Computed values

- ZnK₂Si₂O₆ (space group C222₁, orthorhombic): r2SCAN (remark: signs depend on the cell's orientation) second-harmonic generation coefficient d14 -0.06 pm/V
- Na3BiO3 (space group I-43m): r2SCAN (remark: signs depend on the cell's orientation) second-harmonic generation coefficient d14 -0.06 pm/V
- orthorhombic BeSiN₂: r2SCAN (remark: signs depend on the cell's orientation) second-harmonic generation coefficient d33 -0.30 pm/V
- Al₇ScN₈ (space group Cm, monoclinic): r2SCAN (remark: signs depend on the cell's orientation) second-harmonic generation coefficient d11 -0.45 pm/V
- NaSiBO₄ (space group P6₃, hexagonal): r2SCAN (remark: signs depend on the cell's orientation) second-harmonic generation coefficient d31 -0.08 pm/V, second-harmonic generation coefficient d33 0.08 pm/V
- Al₂MgSiN₄ (space group I4̄2m, tetragonal): r2SCAN (remark: signs depend on the cell's orientation) second-harmonic generation coefficient d14 -0.32 pm/V
- Li₂Si₂O₅ (space group Ccc2, orthorhombic): r2SCAN (remark: signs depend on the cell's orientation) second-harmonic generation coefficient d33 0.18 pm/V, second-harmonic generation coefficient d32 0.11 pm/V, second-harmonic generation coefficient d31 0.00 pm/V
- sodalite-type Al₆Ca₄O₁₃: r2SCAN (remark: signs depend on the cell's orientation) second-harmonic generation coefficient d14 -0.21 pm/V